Formula  Symmetry  Case  Method  Result  lab value
NaMn3O6  C2/m  S substituting for O (site 1 of 2), 1 in 18  DFT-r2SCAN  lattice parameter along the a axis 4.944 Å; unit-cell parameter b 8.527 Å; lattice parameter c 6.159 Å; average distance from the dopant site to its 3 nearest neighbors 2.270 Å; atomic volume change ΔΩ/Ω0 3.196 %  -
TaIr  Pmma, #51  vanadium atom occupying an iridium lattice site (site 1 of 2), 1 out of 12  DFT-r2SCAN  lattice parameter along the a axis 13.73 Å; unit-cell parameter b 2.905 Å; lattice parameter c 4.786 Å; average distance from the dopant site to its 12 nearest neighbors 2.856 Å; atomic volume change ΔΩ/Ω0 0.317 %  -
Mg2BiAsO6  Cmcm, #63  -  DFT-r2SCAN  lattice parameter along the a axis 7.894 Å; unit-cell parameter b 12.28 Å; lattice parameter c 5.399 Å  -
Zr2TiN  P6_3/mmc, #194  -  DFT-r2SCAN  lattice parameter along the a axis 3.203 Å; lattice parameter c 15.13 Å; density 6.036 g cm⁻³; average nearest-neighbor distance 2.475 Å; min. internuclear distance 2.275 Å  -
purple gold (AuAl2)  -  Hg_Al, 1 out of 16  DFT-r2SCAN  lattice parameter along the a axis 6.049 Å; average distance from the dopant site to its 4 nearest neighbors 2.743 Å; atomic volume change ΔΩ/Ω0 1.917 %  -
SnPtS2Te2  Imm2, #44  -  DFT-r2SCAN  lattice parameter along the a axis 7.662 Å; unit-cell parameter b 7.843 Å; lattice parameter c 10.65 Å; density 6.569 g cm⁻³; average nearest-neighbor distance 2.560 Å; average bond length from Pt to its 6 closest atoms 2.572 Å  -
Sc2ZrN3  -  film with its surfaces parallel to the (001) planes, ≈10-Å-thick layer, film plane {110} in the underlying cubic frame  DFT-PBEsol  lattice parameter along the a axis 3.179 Å; unit-cell parameter b 4.488 Å; average nearest-neighbor distance 2.148 Å; z_max − z_min of the atomic positions 7.740 Å  -
chalcopyrite-type ZnSnSb2  -  -  DFT-PBEsol  lattice parameter along the a axis 6.277 Å; lattice parameter c 12.62 Å; density 5.712 g cm⁻³; average nearest-neighbor distance 2.676 Å; average bond length from Zn to its 4 closest atoms 2.625 Å  a = 6.28, c = 12.56 Å (chalcopyrite), density = 5.752 g/cm³ (chalcopyrite, X-ray)
HfPd14Ag  P4/mmm  -  DFT-r2SCAN  lattice parameter along the a axis 5.581 Å; lattice parameter c 7.850 Å  -
Mg2RuH4  Cmcm, #63  Os_Ru, 1 out of 8  DFT-r2SCAN  lattice parameter along the a axis 6.982 Å; unit-cell parameter b 8.363 Å; lattice parameter c 4.793 Å; average distance from the dopant site to its 4 nearest neighbors 1.681 Å; atomic volume change ΔΩ/Ω0 0.220 %  -
Hf2Si  I4/mcm, #140  Cd_Si, doped with 12.5% cadmium  DFT-r2SCAN  lattice parameter along the a axis 6.604 Å; lattice parameter c 5.212 Å; average distance from the dopant site to its 10 nearest neighbors 2.836 Å; atomic volume change ΔΩ/Ω0 2.241 %  -
LaY2In9  P4/mmm, #123  -  DFT-r2SCAN  lattice parameter along the a axis 4.662 Å; lattice parameter c 14.00 Å  -
CaCdC2O6  R-3, #148  -  DFT-r2SCAN  lattice parameter along the a axis 4.975 Å; lattice parameter c 16.62 Å  -
TiRhPdGa  I-4m2, #119  -  DFT-r2SCAN  lattice parameter along the a axis 3.983 Å; lattice parameter c 7.250 Å  -
Ir3CuAl4  P4/mmm, #123  -  DFT-r2SCAN  lattice parameter along the a axis 2.970 Å; lattice parameter c 12.04 Å  -
Na  Im-3m  -  DFT-r2SCAN  lattice parameter along the a axis 4.225 Å  a = 4.291 Å (bcc, 293 K)